Calculated properties

At the optB86b-vdW level, the tetragonal intermetallic AuCu2(001) surface (I4_1/amd) (film thickness 17.2 Å) shows an E_vac − E_F of 5.03 eV.

At the GGA-PBEsol level, orthorhombic AgCrSnSe4 (silver chromium tin selenide) (Imma) shows an atomic volume of 23.1 Å3/atom.

According to r²SCAN, the (010) surface plane of orthorhombic HfTi2N2 (hafnium titanium nitride) (Immm) (film thickness 6.1 Å) has a mean NN distance of 2.077 angstrom, a slab thickness d between the centres of the outermost atoms of 4.353 angstrom and a shortest nearest-neighbor distance of 1.990 angstrom.

According to GGA-PBEsol, Hf at the Al position (HfAl) in zinc aluminate spinel (site fraction 1/16) has a theoretical largest spacing between adjacent energy levels near the Fermi level of 3.741 eV and a theoretical occupied-unoccupied gap of 0.000 eV.

According to GGA-PBEsol, the (010) surface plane of monoclinic Tl2HfSe3 (thallium hafnium selenide) (P2_1/m) (film thickness 7.9 Å) has a γ_surf of 0.34 J/m2.

According to r²SCAN, La2Y2Sc2O9 (Cm) has a unit-cell parameter a of 18.28 angstrom, a lattice constant b of 3.886 angstrom and a lattice constant c of 6.164 angstrom.

At the PBEsol+DMFT level, the cubic intermetallic WMnFeAl(110) surface (F-43m) (film thickness 6.2 Å) shows a largest screened d-shell local moment in the paramagnetic phase of 2.141 μ_B and a max. instantaneous d moment of 2.744 μ_B.

According to r2SCAN+D4, orthorhombic CsRbAuP (cesium rubidium gold phosphide) (Ama2) (remark: doubtful) has a conduction-band effective mass of 0.46 m_e.